non-crystalline SiBCN with 8 atom % H (represented by Si28B24N54C8H10), reaction B-C + H2 → B-H + H-C of one molecule with one B-C bond, at one 1.55 Å bond picked as typical, with the attacked B bonded to 2 N and 1 C, and the leaving C to 2 B and 2 Si at angles of 99°, 111° and 118° to the bond, in the product; r²SCAN+rVV10 (remark: the glass is a bond-switching model); distance from the attacked B to the leaving C 2.60 Å; distance from the attacked B to the molecule's attacking H 1.20 Å; distance from the molecule's attacking H to the transferred H 2.32 Å; distance from the leaving C to the transferred H 1.06 Å